{"formula": "AuZn5", "sg": "#189", "case": "-0.5% isotropic strain within the (0001) plane", "xc": "r2SCAN+rVV10", "electronic DOS in a window of about ±0.2 eV centered on the Fermi energy [states/eV per atom]": 0.162, "E_strained − E_unstrained [meV/atom]": 0.549, "average in-plane stress (tensile positive) [GPa]": -1.088}
{"formula": "Ga5P2As2Sb", "sg": "R3m", "case": "+0.5% biaxial strain in the (10-10) plane", "xc": "GFN1-xTB (tight binding)", "cell volume per atom [Å^3/atom]": 24}
{"formula": "LiO", "sg": "#136", "xc": "r²SCAN", "remark": "doubtful: two programs disagree under PBEsol", "lowest ω_opt(Γ) (< 0 if imaginary) [cm^-1]": 123.2}
{"formula": "CuInSb", "sg": "#129", "case": "constrained to the AuInSb lattice", "xc": "r²SCAN", "average nearest-neighbor distance [Å]": 2.893, "⟨d⟩ from the Cu site to its 8 NNs [Å]": 2.901}